DFT results

At the RPA+ on HSE06's orbitals level, strontium vacancy diffusion in fluorite-type strontium chloride (doubly negative) (remark: not checked against measurements) shows an E_mig for a single NN jump of 4.95 Å of 1.68 eV.
At the HSE06 hybrid DFT level, the Vac_Zn–Vac_S pair in zinc-blende ZnS (remark: the host may rearrange around v_S–v_Zn(+2)) shows an Eb for Vac_S⁺² + Vac_Zn⁰ → (Vac_S-Vac_Zn)⁺² (energy cost of separating the pair) of 1.14 eV.
At the r2SCAN meta-GGA level, the La3AgSnS7(11-20) surface in P63, #173 (top layer a half layer of Ag2Sn2S2, then 2 S) shows an occupied surface-state level above the bulk VBM of 0.43 eV and a mean in-plane tensile surface stress of 1.2 N/m.
At the r2SCAN meta-GGA level, the Sc6PS5(010) surface in C2/m, #12 (top layer Sc2S2, then Sc2PS) shows a surface energy γ of 1.1 J m-2.